Simulation summary

| compound | symmetry | case | theory | remark | result |
|---|---|---|---|---|---|
| Sr2V2O7 (strontium pyrovanadate) | - | film with its surfaces parallel to the (110) planes, around 12 Å in thickness, indices relative to the ordered structure's axes | HSE06 hybrid DFT | - | computed band gap 5.0 eV |
| (001)-oriented ZrCoSi surface | Pnma, #62 | film thickness 10.6 Å | r²SCAN+SOC | - | computed band gap 0.0 eV |
| Mg2Pd3Zn4 | C2/m | - | DFT (PBEsol) | - | volume 15 Å³/atom |
| Ba3BiAsS8 | P3m1, #156 | - | MS1 | - | mean electron effective mass 0.31 m_e |
| ZrNbAl4 | F-43m, #216 | - | WC | - | density of states within about 0.4 eV of the Fermi level 0.430 states/eV per atom |
| VSnO2 | R-3m, #166 | In(Sn) defect, 1/7 substitution | HSE06 hybrid DFT | doubtful: the cell isn't fully relaxed | density of states within about 0.4 eV of the Fermi level 0.078 states/eV per atom; spin polarisation near the Fermi level 1.63 %; net spin moment of the cell 13.9 μB; largest spin moment on one atom 1.692 μB |
| Mn2Fe3Pd3Ni2 | P4mm, #99 | Pt(Ni) defect (next to 4 Fe, 4 Mn and 4 Ni), Pt doping level: 25% | r2SCAN meta-GGA | not the ground state | density of states within about 0.4 eV of the Fermi level 0.606 states/eV per atom; spin polarisation near the Fermi level -57.59 %; net spin moment of the cell 39 μB; largest spin moment on one atom 3.985 μB |
| α-PbO2-type germania | Pbcn, #60 | P(O) defect, 1/16 substitution | DFT-LDA | doubtful: it includes the strain energy of another functional's geometry | substitution energy 7.0 eV |